Calculated properties

amorphous In-Ga oxide (In:Ga = 1:1), O atom (bonded to 3 In and 1 Ga; 2.62 Å from the defect) at interstitial H (charge -1; as H on metal; nearest metals Ga at 1.5 Å, In at 2.0 Å, In at 2.8 Å, Ga at 3.1 Å and In at 3.5 Å) / r2SCAN (remark: not checked against measurements; a learned potential made the glass; usually not the lowest form at this charge; without the cell's charged background, about 0.2 eV higher per unit of positive charge; with the core hole its sign may differ) / initial-state oxygen 1s core-electron binding energy minus its mean value in the film without defects -0.19 eV / initial-state oxygen 1s core-electron binding energy minus that of the same atom without the defect -0.06 eV
monoclinic HfO2 (#14), vacancy-Zr pair (V_{O}–Zr_{Hf}), charge -1, spin 1/2, on the O site with 4 Hf at a mean 2.20 Å, about C1 symmetry, nucleus: Zr with 6 O at 2.12 to 2.28 Å, part of the defect and with the most spin / PBEsol on HSE06 geometries (remark: hardly checked against measurements for such a metal; the orbital term is left out, and may be large; the isotropic part lacks core polarization) / axial hyperfine parameter b of ⁹¹Zr (defined by A∥ = a + 2b) -10.4 MHz
low-density a-InGaZnO4 (5.53 g/cm³) with interstitial H, simulation cell of 168 atoms, sample ID 8 / HISS + transition-state theory with r²SCAN prefactors (remark: a learned potential made the glass; the activation energy is too high, to judge by measurements) / base-10 logarithm of the diffusivity prefactor D_0 in cm²/s in the +1 charge state, 100–400 °C -1.0
hafnon (HfSiO4), Ba at the Si position (Ba_{Si}) / DD-RSH-CAM / shortest Ba–O separation, defect charge -2 2.27 Å / off-center displacement of Ba (charge state -2) 0.73 Å